DFT results

Task: estimate the r²SCAN result for F_{C}–Sc_{Si} in 4H-SiC (4H, q = +2, C site (4 × Si at 1.88–1.90 Å) + Si site (4 × C at 1.88–1.89 Å)).
Answer: mean Bader charge on 2 C atoms at 3.1 Å from the defect centre -2.73 e, mean Bader charge on 2 C atoms at 3.2 Å from the defect centre -2.72 e, net Bader charge of one silicon atom located 3.3 Å from the centre of the defect 2.75 e, net Bader charge of one silicon atom located 3.4 Å from the centre of the defect 2.75 e, net Bader charge of one carbon atom located 3.5 Å from the centre of the defect -2.73 e and net Bader charge of one carbon atom located 3.6 Å from the centre of the defect -2.72 e